Computed values

amorphous SiO2 surface with an OH density of 4.1 nm⁻², reaction O-[C5H13O2Si]* + Ru(EtCp)(dmpd) → O-Ru(EtCp)* + [C5H13O2Si]dmpd (Ru(EtCp)(dmpd) = (2,4-dimethylpentadienyl)(ethylcyclopentadienyl)ruthenium) at a full inhibitor layer of trimethoxy(propyl)silane (bound by Si(nPr)(OMe)3 + H* → SiC5H13O2* + CH4O; 2.8 per nm²), lateral cell area 1.45 nm², under 10 Pa of gas by transition-state theory on optB88-vdW//r2SCAN+rVV10 (remark: not checked against measurements; a structure isn't fully relaxed; from a constrained structure, not a true saddle; one patch of a glass that a learned potential made; the final products' energy is unknown; the slab has a lower form; with estimated vibrations) -> common logarithm of the net per-site reaction rate in s⁻¹ at 150 °C, competition from other reactions ignored -56.8, common logarithm of the net per-site reaction rate in s⁻¹ at 250 °C, competition from other reactions ignored -46.2, common logarithm of the net per-site reaction rate in s⁻¹ at 350 °C, competition from other reactions ignored -39.1